Simulation summary

## the gas-phase ligand exchange MoOF4 + Al(C2H5)3 → MoO(C2H5)F3 + Al(C2H5)2F
ωB97X-D3(BJ) results
length of the newly formed Mo–C bond in the first product: 2.11 Å
Mayer's bond order for the new molybdenum-carbon bond in the first-listed product: 1.04
Hirshfeld partial charge on the Mo atom of the first product: 1.02 e
Al-F bond length in the second product (bond formed by the reaction): 1.67 Å
Mayer bond order of the second product's new aluminum–fluorine bond: 1.06
Hirshfeld charge at the Al center of the second product: 0.63 e

## the transition state of the gas-phase reaction MoH2Cp2 + Si(NH2)4 → MoH2(NH2)Cp + Si(NH2)3(cyclo[CHCHCHCHCH]), singlet path; second reactant: a molecular model of an amino group; surface modeled: silicon nitride
ωB97X-D3(BJ) results
remark: another of the model's groups binds in the highest saddle, which may lie too low
length of the breaking Mo–C bond: 2.71 Å
Mayer bond index of the breaking Mo···C bond: 0.20
length of the breaking Si–N bond: 1.91 Å
Mayer bond index of the breaking Si···N bond: 0.82
d(Mo–N) of the forming bond: 2.20 Å
Mayer bond order of the forming Mo-N bond: 0.52